DFT results

crystal; system; functional; result
[SnCl₃(H₂O)₃]⁺(aq); six-coordinate, distorted octahedral, singlet spin state; B3LYP-D4/C-PCM with no outer waters; "Sn–Cl bond length 2.381 Å; tin–water bond length 2.206 Å"
[SnCl(OH)₃(H₂O)₂] dissolved in water; six-coordinate, distorted octahedral, singlet spin state; B3LYP-D4/C-PCM with no outer waters; "Sn–Cl bond length 2.440 Å; shortest Sn–O(hydroxide) distance 2.016 Å; largest Sn–O(hydroxido) bond distance 2.028 Å; shortest Sn–O_w bond distance 2.265 Å; largest Sn–O_w bond distance 2.300 Å"